First-principles data

Calculations on Al2CoHf [Cmcm] with r2SCAN meta-GGA yield a compression modulus of 148 GPa.